Calculated properties

BaO$_5$Zn$_4$ [Cmc2$_1$] / r²SCAN / formation energy from the elements -1.8 eV atom⁻¹
Cu$_4$O$_5$W [P$\bar{4}$2m] / r²SCAN / formation energy from the elements -1.2 eV atom⁻¹
CdMn$_2$Sn [I4/mmm] / r²SCAN+rVV10 / D$_{calc}$ 7.97 g/cm^3 / atomisation energy per atom 2.92 eV atom⁻¹ / D(E$_F$) 0.608 per eV per atom
CdNa$_2$O$_4$Si [Pc] / r²SCAN / D$_{calc}$ 3.80 g/cm^3 / energy above the convex hull of competing phases 5 meV per atom / atomisation energy per atom 4.62 eV atom⁻¹
F$_4$Ti [Fdd2] / r²SCAN+rVV10 / D$_{calc}$ 3.39 g/cm^3 / atomisation energy per atom 5.33 eV atom⁻¹; vs lab value: F4Ti (Pnma): density 2.798 g/cm³ (293.7 K), cohesive energy 5.06 eV per atom (heats of formation)
GeO$_7$Ru$_2$ [C222$_1$] / r²SCAN+rVV10 / formation energy from the elements -1.3 eV atom⁻¹
B$_3$FH$_4$Mg$_4$O$_6$ [P2] / r²SCAN+rVV10 / D$_{calc}$ 1.72 g/cm^3 / energy above the convex hull of competing phases 84 meV per atom / atomisation energy per atom 5.08 eV atom⁻¹
Ti2Ni3Bi3 [C2/m] / r²SCAN+rVV10 / formation energy from the elements -0.2 eV atom⁻¹
CCoLa [P2$_1$/c] / r²SCAN / D$_{calc}$ 7.46 g/cm^3 / energy above the convex hull of competing phases 25 meV per atom / atomisation energy per atom 5.63 eV atom⁻¹ / D(E$_F$) 0.19 per eV per atom
AsScSe$_2$V [P2/m] / r²SCAN+rVV10 / formation energy from the elements -1.3 eV atom⁻¹
NbMn3Ir5 [R3] / r²SCAN / magnetic moment 0.0 μB per atom
Ag$_6$Au$_2$STe$_3$ [C2] / HSE06 / calculated bandgap energy 0.6 eV
Li6ZnV3O3H6F23 [P3] / derived from DFT (r²SCAN) / band gap of the r2SCAN starting point for G0W0 3.22 eV
GeMnN$_3$Zr [C2] / r²SCAN (remark: the magnetic order is undecided) / max. atomic moment 3.76 μB / μ_0M_s 0.10 T / magnitude of the spin polarisation P at the Fermi energy 6 % / FM stabilisation energy against the most favourable competing order -279 meV per magnetic atom
Au$_2$Bi$_2$CdCs$_2$ [C2/m] / HSEsol / formation energy from the elements -0.3 eV atom⁻¹
Hf$_3$Te$_7$ [R$\bar{3}$], spin-restricted / rev-vdW-DF2 / D$_{calc}$ 7.53 g/cm^3 / D(E$_F$) 0.533 per eV per atom